With r²SCAN+D3(BJ), we obtain for a sheet of As2S3 (+2% uniaxial strain in its plane, at right angles to a shortest lattice vector) a calculated bandgap of 2.53 eV.
Calculations on trigonal CsK₂ScV₂O₈ (space group P3̄m1, No. 164) with HSE06 yield a calculated bandgap of 4.59 eV.
In the lab, BN (phase not stated) shows a band gap of 6.4 eV (300 K, indirect). With GW (G0W0 from PBEsol), we obtain for hexagonal BN (space group P6₃/mmc, No. 194) (NiAs-type before relaxation) a calculated bandgap of 2.09 eV.
Calculations on InGa2P3 (space group P3m1) with HSE06@PBE yield a calculated bandgap of 1.82 eV.
With HSE06@PBE, we obtain for PbMg2SeTe2 (space group Imm2) (+2% uniaxial strain along [010], other dimensions held) a calculated bandgap of 1.84 eV.
Experiment gives ZnO (P63mc) a band gap of 3.25 eV. Calculations on wurtzite ZnO (space group P6₃mc, No. 186) with SCAN yield a calculated bandgap of 1.16 eV.
Calculations on tetragonal ZrSiTe (space group P4/nmm, No. 129) (-0.5% biaxial strain parallel to (100)) with LDA yield a calculated bandgap of 0.00 eV.
Calculations on TiCl4 (space group P2/c) (on the lattice of ZrCl4) with HSE03 yield a calculated bandgap of 3.42 eV.
With LDA, we obtain for orthorhombic Ni₃Ag₂CuSn₂ (space group Pmm2, No. 25) (ε_biax = +3% in the (001) plane, all other strains zero) a calculated bandgap of 0.00 eV.
With r²SCAN+D3(BJ), we obtain for orthorhombic AuAsF₄ (space group Cmmm, No. 65) (at the lattice parameters of AuSbF₄) a calculated bandgap of 0.78 eV.
Calculations on monoclinic InZnSiN₃ (space group Cc, No. 9) (+1.2% biaxial strain parallel to (001)) with GW (G0W0 from PBE) yield a calculated bandgap of 2.57 eV.
Calculations on Mg4GeSiO8 (space group P3m1) (+3% biaxial strain in the (0001) plane) with GGA-PBE yield a calculated bandgap of 3.62 eV.
With HSE06, we obtain for beta-Zn₂V₂O₇ (space group C2/m, No. 12) a calculated bandgap of 3.66 eV.
With PBE+D3(BJ), we obtain for rhombohedral MgGePBi (space group R3m, No. 160) (uniaxial strain ε = +1.6% along [11̄00]) a calculated bandgap of 0.00 eV.
Calculations on orthorhombic GeSi₂ (space group Imm2, No. 44) (-0.8% biaxial strain parallel to (001)) with HSE06@PBE yield a calculated bandgap of 0.99 eV.
With LDA, we obtain for orthorhombic AlB₂As₃ (space group Cmcm, No. 63) a calculated bandgap of 0.33 eV.
Calculations on trigonal Sc₂Ge₂S₅ (space group P3̄m1, No. 164) with HSEsol yield a calculated bandgap of 1.32 eV.
With r²SCAN, we obtain for orthorhombic Sr₂BiTaO₆ (space group Pmm2, No. 25) a calculated bandgap of 2.09 eV.
In experiments on Pb0.5Sr0.5TiO3 (alloy), the optical gap is 3.55 eV (film). Calculations on tetragonal SrPbTi₂O₆ (space group I4̄2m, No. 121) with PBE+U yield a calculated bandgap of 2.22 eV.
Calculations on rhombohedral Ag₃NiAl₄ (space group R3, No. 146) with GGA-PBEsol yield a calculated bandgap of 0.00 eV.
With PBE+D3(BJ), we obtain for rhombohedral Bi₂O₂Te (space group R3̄m, No. 166) (at the lattice parameters of Bi₂O₂Se) a calculated bandgap of 0.00 eV.
With LDA, we obtain for rhombohedral RbLaAsCl (space group R3m, No. 160) (+1% biaxial strain parallel to (0001)) a calculated bandgap of 1.67 eV.
Calculations on BaSrTiO4 (space group I4mm) with HSEsol yield a calculated bandgap of 3.35 eV.
With GGA-PBEsol, we obtain for orthorhombic In₂AlAs₃ (space group C222, No. 21) a calculated bandgap of 0.33 eV.
Calculations on Pb2ZrTiO6 (space group I4mm) (-2% biaxial strain in the (100) plane) with rev-vdW-DF2 yield a calculated bandgap of 2.06 eV.
With GGA-PBEsol, we obtain for trigonal Al₃As₂Sb (space group P3m1, No. 156) (-0.5% biaxial strain parallel to (0001)) a calculated bandgap of 0.39 eV.
With PBE0, we obtain for Cu4ICl3 (space group P-43m) (-3% biaxial strain in the (111) plane) (remark: doubtful: the pseudopotential, basis or grid may have caused an error) a calculated bandgap of 2.36 eV.
With LAK, we obtain for monoclinic ordered PbTe₀.₅S₂.₅ (space group C2/c, No. 15) a calculated bandgap of 0.78 eV.
With r²SCAN, we obtain for trigonal SrMg₂N₂ (space group P3̄m1, No. 164) (ε_biax = -3.6% in the (0001) plane, all other strains zero) a calculated bandgap of 2.42 eV.
Calculations on Pb2HfZrO6 (space group P4/mmm) with PBE0@PBE yield a calculated bandgap of 4.20 eV.
With optB86b-vdW, we obtain for rhombohedral ordered ScIn₀.₅Ga₀.₅O₃ (space group R3, No. 146) a calculated bandgap of 3.84 eV.
With GGA-PBE, we obtain for trigonal TiSnTe₄ (space group P3m1, No. 156) a calculated bandgap of 0.00 eV.